DFT results

LAK on r2SCAN geometries run on amorphous In-Ga mixed oxide with a molar In-to-Ga ratio of 3:1, O atom (bonded to 2 In and 1 Ga; 3.09 Å from the defect) at interstitial H (charge -1; as a hydroxyl; nearest metals In at 2.6 Å, In at 2.7 Å, In at 2.8 Å, In at 2.9 Å and In at 3.1 Å) (remark: such values missed their lab check; a learned potential made the glass; it may ionize in a larger cell; metals trap two of the electrons, and in HSE06 such forms are almost never as stable as charge +1) finished: quadrupole coupling C_Q of ¹⁷O = 4.32 MHz
LAK on r2SCAN geometries run on amorphous-phase InGaZnO₄, O atom (bonded to 1 In and 3 Zn; 3.43 Å from the defect) at an O vacancy (charge 0; the missing O was bonded to 3 In and 1 Zn; nearest metals Zn at 1.6 Å, In at 1.6 Å, In at 2.3 Å, In at 2.5 Å and Ga at 3.6 Å) (remark: such values missed their lab check; a learned potential made the glass) finished: quadrupole coupling C_Q of ¹⁷O = 3.05 MHz
HSE06 on r2SCAN geometries run on amorphous InGaZnO_x (In/Ga/Zn molar ratio 2/1/2), O atom (bonded to 2 In and 1 Zn; 3.45 Å from the defect) at an O vacancy (charge +2; the missing O was bonded to 3 In and 1 Zn; nearest metals In at 2.1 Å, Zn at 2.1 Å, In at 2.3 Å, In at 2.7 Å and In at 3.3 Å) (remark: such values missed their lab check; a learned potential made the glass) finished: quadrupole coupling C_Q of ¹⁷O = 5.45 MHz
LAK on r2SCAN geometries run on amorphous InGaZnO_x (In/Ga/Zn molar ratio 4/1/1), O atom (bonded to 3 In and 1 Ga; to 3 In without the defect; 2.66 Å from the defect) at interstitial H (charge -1; as H on metal; nearest metals In at 1.8 Å, Zn at 2.1 Å, In at 2.6 Å, Zn at 2.8 Å and In at 3.0 Å) (remark: such values missed their lab check; a learned potential made the glass; usually not the lowest form at this charge) finished: quadrupole coupling C_Q of ¹⁷O = -1.29 MHz
r2SCAN meta-GGA run on amorphous In-Ga-Zn oxide (In:Ga:Zn = 3:1:2), O atom (bonded to 2 In and 2 Ga at 1.91 to 2.28 Å), defect-free, quenched sample 2 (remark: such values missed their lab check; a learned potential made the glass) finished: quadrupole coupling C_Q of ¹⁷O = -2.60 MHz, field-gradient asymmetry η = 0.39
r2SCAN meta-GGA run on amorphous-phase In₂O₃, O atom (bonded to 3 In at 2.05 to 2.19 Å), quenched sample no. 3, free of defects (remark: such values missed their lab check; a learned potential made the glass) finished: quadrupole coupling C_Q of ¹⁷O = 4.82 MHz, field-gradient asymmetry η = 0.10
LAK on r2SCAN geometries run on amorphous InGaZnO_x (In/Ga/Zn molar ratio 2/1/1), O atom (bonded to 4 In; 3.58 Å from the defect) at an O vacancy (charge +2; the missing O was bonded to 1 In and 2 Ga; nearest metals In at 2.1 Å, Ga at 2.6 Å, Ga at 2.7 Å, Zn at 3.2 Å and In at 3.3 Å) (remark: such values missed their lab check; a learned potential made the glass) finished: quadrupole coupling C_Q of ¹⁷O = -2.19 MHz
r2SCAN meta-GGA run on amorphous In-Zn mixed oxide with a molar In-to-Zn ratio of 1:3, O atom (bonded to 2 In and 2 Zn at 1.98 to 2.29 Å), quenched sample no. 1, free of defects (remark: such values missed their lab check; a learned potential made the glass) finished: quadrupole coupling C_Q of ¹⁷O = 3.18 MHz, field-gradient asymmetry η = 0.57
r2SCAN meta-GGA run on amorphous In-Ga mixed oxide with a molar In-to-Ga ratio of 1:5, O atom (bonded to 3 Ga; 3.72 Å from the defect) at interstitial H (charge +1; as a hydroxyl; nearest metals Ga at 2.4 Å, Ga at 2.5 Å, In at 2.5 Å, Ga at 2.8 Å and Ga at 2.9 Å) (remark: such values missed their lab check; a learned potential made the glass) finished: quadrupole coupling C_Q of ¹⁷O = 7.11 MHz, field-gradient asymmetry η = 0.10
r2SCAN meta-GGA run on amorphous Ga-Zn mixed oxide with a molar Ga-to-Zn ratio of 1:1, O atom (bonded to 2 Ga and 2 Zn; to 2 Ga and 1 Zn without the defect; 2.77 Å from the defect) at interstitial H (charge -1; as a hydroxyl; nearest metals Ga at 2.4 Å, Zn at 2.4 Å, Ga at 2.7 Å, Ga at 2.8 Å and Ga at 2.8 Å) (remark: such values missed their lab check; a learned potential made the glass; metals trap two of the electrons, and in HSE06 such forms are almost never as stable as charge +1; includes a lasting rearrangement of the glass) finished: quadrupole coupling C_Q of ¹⁷O = 2.74 MHz, field-gradient asymmetry η = 0.85
LAK on r2SCAN geometries run on amorphous InGaZnO_x (In/Ga/Zn molar ratio 1/4/1), O atom (bonded to 1 In and 2 Ga; 3.67 Å from the defect) at interstitial H (charge -1; as a hydroxyl; nearest metals Ga at 2.4 Å, Zn at 2.6 Å, In at 2.8 Å, In at 2.9 Å and Ga at 3.2 Å) (remark: such values missed their lab check; a learned potential made the glass; metals trap two of the electrons, and in HSE06 such forms are almost never as stable as charge +1) finished: quadrupole coupling C_Q of ¹⁷O = 4.78 MHz
HSE06 on r2SCAN geometries run on amorphous InGaZnO_x (In/Ga/Zn molar ratio 2/2/1), O atom (bonded to 3 In and 1 Ga at 1.87 to 2.55 Å), quenched sample no. 3, free of defects (remark: such values missed their lab check; a learned potential made the glass) finished: quadrupole coupling C_Q of ¹⁷O = 4.14 MHz
r2SCAN meta-GGA run on amorphous InGaZnO_x (In/Ga/Zn molar ratio 10/1/1), O atom (bonded to 4 In at 2.11 to 2.36 Å), quenched sample no. 4, free of defects (remark: such values missed their lab check; a learned potential made the glass) finished: quadrupole coupling C_Q of ¹⁷O = 2.66 MHz, field-gradient asymmetry η = 0.41
HSE06 on r2SCAN geometries run on amorphous In-Ga-Zn oxide (In:Ga:Zn = 5:1:3), O atom (bonded to 3 In; 3.55 Å from the defect) at an O vacancy (charge 0; the missing O was bonded to 3 In and 1 Zn; nearest metals In at 1.7 Å, In at 1.9 Å, Zn at 2.2 Å, In at 2.7 Å and In at 3.5 Å) (remark: such values missed their lab check; a learned potential made the glass) finished: quadrupole coupling C_Q of ¹⁷O = 4.45 MHz
LAK on r2SCAN geometries run on amorphous In-Ga-Zn oxide (In:Ga:Zn = 3:1:1), O atom (bonded to 3 In and 1 Zn; 2.97 Å from the defect) at an O vacancy holding one H (charge -1; as H on metal; the missing O was bonded to 2 In and 2 Zn; nearest metals Ga at 1.6 Å, In at 1.6 Å, Zn at 2.1 Å, Ga at 3.2 Å and Zn at 3.4 Å) (remark: such values missed their lab check; a learned potential made the glass; it may ionize in a larger cell; metals trap two of the electrons, and in HSE06 such forms are almost never as stable as charge +1) finished: quadrupole coupling C_Q of ¹⁷O = 2.63 MHz
r2SCAN meta-GGA run on amorphous In-Ga-Zn oxide (In:Ga:Zn = 1:3:6), O atom (neighbours Ga at 1.85 Å (which has 3 O), Zn at 1.99 Å (4 O), In at 2.17 Å (5 O); 2.41 Å from the defect) at an O vacancy (charge 0; the missing O was bonded to 1 In, 2 Ga and 1 Zn; nearest metals Ga at 1.7 Å, Ga at 1.7 Å, Zn at 1.8 Å, In at 2.7 Å and Ga at 3.2 Å) (remark: such values missed their lab check; a learned potential made the glass) finished: quadrupole coupling C_Q of ¹⁷O = 4.55 MHz, field-gradient asymmetry η = 0.72